the reaction IrCp(CO)2(g) + 5 (CH3)2NNH2(g) → Ir(s) + 5 CH3NCH2(g) + 5 HCN(g) + 2 CO(g) + 15/2 H2(g) was studied in r²SCAN+rVV10//rev-vdW-DF2 (remark: this method missed its lab check, putting depositions too far uphill), where its ZPE-uncorrected reaction energy (electronic energies only) equals 11.14 eV, its thermodynamic driving force as ΔG of reaction at 200 °C, each gas at 1 bar equals -0.61 eV, its thermodynamic driving force as ΔG of reaction at 300 °C, each gas at 1 bar equals -2.57 eV and its thermodynamic driving force as ΔG of reaction at 400 °C, each gas at 1 bar equals -4.55 eV.
Within r²SCAN+rVV10, the reaction P (adatom) + Si (top layer) → P (top layer) + Si (adatom) (incorporation of an adatom) on 2×1-reconstructed clean Si(001) surface at −1.5% biaxial in-plane strain (2.29 nm² cell) is found to have an avg. P-substrate bond distance (adatom) of 2.27 Å and a mean bond length ⟨d(P–host)⟩ for P in the first surface layer of 2.30 Å.
Within HSE06 ΔSCF on r²SCAN geometries, an O atom (neighbours Ga at 1.90 Å (which has 4 O), Ga at 1.93 Å (5 O), In at 2.06 Å (4 O); 2.32 Å from the defect) at an O vacancy (charge +2; the missing O was bonded to 1 In, 1 Ga and 1 Zn; nearest metals Ga at 2.1 Å, In at 2.4 Å, Zn at 2.4 Å, Zn at 2.8 Å and In at 3.2 Å) in amorphous InGaZnO4 of low density (5.24 g/cm³) (remark: not checked against measurements; a learned potential made the glass; without the cell's charged background, about 0.2 eV higher per unit of positive charge) is found to have a core-electron binding energy shift ΔCEBE of O 1s from the O mean in the defect-free film of 0.43 eV.
Within PBEsol on r²SCAN geometries, the model's 19 Pt atoms bonded to nine Pt in the electrode in a stack of amorphous SiO2 between Pt(111) electrodes (remark: atoms' shifts narrowly missed their lab check; one small model of the interface; the stack has a lower, rebuilt form) is found to have an average initial-state shift of the platinum 4f binding energy with respect to its mean value inside the electrode of -0.42 eV, a lower end of the range of initial-state Pt 4f XPS shifts relative to the mean line within the electrode of -0.50 eV and a maximum initial-state Pt 4f core-level shift relative to the mean line inside the electrode of -0.34 eV.